B31 rhodium monogermanide, r2SCAN structure, axes b < a < c by PBEsol + Boltzmann transport with a constant relaxation time (remark: the same calculation in r2SCAN missed its lab check on Hall coefficients for a constant mean free path; a component's sign depends on the scattering that is assumed; so anisotropic that a polycrystal's value can lie far from the mean) -> normal Hall coefficient at 295 K (low field along a, negative for n-type conduction) 3.51 ×10⁻¹⁰ m³/C, weak-field ordinary Hall coefficient at 295 K with the magnetic field along the b axis -1.27 ×10⁻¹⁰ m³/C, R_H (ordinary, B → 0, B ∥ c, T = 295 K, negative if electron-like) 3.52 ×10⁻¹⁰ m³/C, orientation-averaged normal Hall coefficient at 295 K (low field, negative for n-type conduction) 1.92 ×10⁻¹⁰ m³/C
the reaction CCHCHC* → CCHCC* + H* on Rh(211) by RPBE//rev-vdW-DF2 (remark: not checked against measurements) -> energy of reaction with all species adsorbed separately 0.71 eV
AlN(0001), with NH2 on three in four of the top Al atoms and NH3 on the rest, reaction Ru(dmbd)(CO)3 → Ru(dmbd)(CO)2* + CO (Ru(dmbd)(CO)3 = tricarbonyl(2,3-dimethylbutadiene)ruthenium), 1.00 nm² cell by r2SCAN+rVV10 (remark: the polar slab has an unscreened field; the saddle may be that of another motion) -> transition-state Bader charge of the reacting N atom -1.51 e, transition-state Bader charge of the reacting Ru atom 0.76 e, transition-state Bader charge of the reacting C atom 1.17 e
reaction Al(CH3CH(CH3)O)(CH3)2* → Al(CH3)2* + CH3CH(CH3)O* on γ-TiAl(110) by non-spin-polarized r2SCAN+rVV10//rev-vdW-DF2 (remark: the same calculation in rev-vdW-DF2 missed its lab check; these minima needn't be the lowest) -> forward E_b with the local minimum just ahead of the TS on the path as initial state 0.842 eV, reverse activation barrier from the local minimum immediately after the transition state 0.536 eV
α-cristobalite SiO2(101) with 4.9 F per nm², ligand transfer F* + SiCl3(CH3) → Cl* + SiFCl2(CH3), which hands Cl to a top Si atom (originally bonded to 3 O and 1 F), 1.63 nm² cell by r2SCAN+rVV10 -> transition-state Bader charge of the reacting F atom -0.91 e, transition-state Bader charge of the reacting Cl atom -0.72 e
interstitial H near the interface of Al2O3 on GaN(0001), 3.5 Å into the GaN from interface 2, the N face, (000-1), of GaN against Al2O3, bonded to 1 N at charge +1, bonded to 3 Ga at charge -1 by HSE06 hybrid DFT (remark: one site in one model; a metastable level; the H stays a proton, with its electrons on the stack's own atoms; its depth differs with its charge; this method missed its lab check) -> energy of the 0/-1 transition level relative to the valence-band edge of GaN 1.84 eV, (0/-1) charge transition level below the CBM of GaN 1.37 eV, E(0/-1) − E_V, with E_V of amorphous Al2O3 3.32 eV, CTL (0/-1) depth below the a-Al2O3 CBM 2.12 eV
Cl-modified (100) Si (2×1 reconstruction, starting termination of 1 OH + 1 H per dimer, OH on one side of the row only, 2.5 Cl-for-OH substitutions per nm²), recoil ejection of Cl from the surface, kick along the outward normal to the Cl atom, which has 1 Cl-Si bond to the surface and lies 0.16 Å below the highest atom, 1.18 nm² cell at 0 K, one trajectory after a recoil of 5.048 eV by r2SCAN molecular dynamics -> normal kinetic energy of the Cl atom at 10.3 fs 4.09 eV, normal kinetic energy of the Cl atom at 22.3 fs 2.79 eV, normal kinetic energy of the Cl atom at 35.8 fs 1.80 eV, normal kinetic energy of the Cl atom at 55.3 fs 1.01 eV, normal kinetic energy of the Cl atom at 77.8 fs 0.68 eV
Al(N(CH3)3)* → Al* + N(CH3)3* on the Cu(111) surface by RPBE//rev-vdW-DF2 (remark: this method puts whole depositions too far uphill) -> energy of reaction with all species adsorbed separately 0.81 eV
CH3NH on Si-terminated RhSi(011) in the MnP structure, indexed with b < a < c by rev-vdW-DF2 (remark: this method missed its lab check) -> formation energy w.r.t. CH4(g) + NH3(g) + H2(g) -0.03 eV
gaseous BFCl⁺, singlet, cation of: chlorofluoroboron by ωB97X-D3(BJ) -> Hirshfeld charge on B 0.64 e, Hirshfeld charge on F 0.04 e, Hirshfeld charge on Cl 0.32 e
electron-induced heterolytic cleavage of gas-phase Sb(CF3) into the Sb cation and the CF3 anion by PBE0-D3(BJ)//ωB97X-D3(BJ) (remark: not checked against measurements; an atom's spin-orbit lowering may be too small) -> thermochemical threshold at 0 K 9.23 eV
SiH3N(CH3)2 surface species on tetragonal MoSi2(110) with Mo and Si in the outermost layer by optB88-vdW//rev-vdW-DF2 (remark: the same calculation in rev-vdW-DF2 missed its lab check; some starts fell apart, so it may be short-lived) -> ΔE_ads (negative for stable adsorption) -1.71 eV, E_f (vs. CH4(g), NH3(g), SiH4(g), H2(g)) -0.13 eV
rutile TiO2, (101) film at -0.5% biaxial strain, space group P21/c by r2SCAN+rVV10 (remark: not checked against measurements) -> mean bond distance around Ti 1.951 angstrom, smallest nearest-neighbor distance around Ti 1.942 angstrom, CN_eff(Ti) 6, maximum displacement d_max of Ti from its ideal site 0.00 angstrom, maximum displacement d_max of O from its ideal site 0.01 angstrom
tetragonal (P42/nmc) ZrO2 with Al on 6.25% of the cation sites and compensating vacancies on 1.56% of the O sites, clamped to the polar phase's (111) plane at 0% biaxial strain, in its own lowest orientation, one quasi-random Zr30Al2O63 cell by DFT-LDA (remark: the same calculation in r2SCAN+rVV10 missed its lab check) -> mean static k value at fixed strain 38.1, strain-clamped static relative permittivity normal to the film, c axis at about 55° to the normal 36.6, smallest eigenvalue of the static ε_r tensor at zero strain change 21.2, intermediate principal clamped static permittivity ε^S 44.7, ε_max^S (static, largest principal value) 48.5
gaseous CH3NC(CH3)NCO, 10 Pa in 100 Pa of N2 by unimolecular rate theory on CCSD(T)//PBE0-D3(BJ) (remark: the same calculation in ωB97M-V missed its lab check on main-group rates; faster routes may be missing) -> log10(k_tot/s⁻¹) for one-step unimolecular decomposition at 100 °C -11.6, log10(k_tot/s⁻¹) for one-step unimolecular decomposition at 200 °C -6.1, log10(k_tot/s⁻¹) for one-step unimolecular decomposition at 300 °C -2.6, log10(k_tot/s⁻¹) for one-step unimolecular decomposition at 400 °C -0.1, temperature at which the total single-step unimolecular decomposition rate constant reaches 0.01 s⁻¹ 320 °C
211 MAX phase AlTa2C, r2SCAN structure by r2SCAN meta-GGA -> resistivity–mean free path product for transport along a, constant-λ approximation 10.2 ×10⁻¹⁶ Ω m², ρ₀λ product along c (constant mean free path approximation) 46.1 ×10⁻¹⁶ Ω m², resistivity × mean free path (constant MFP, based on direction-averaged conductivity) 13.8 ×10⁻¹⁶ Ω m²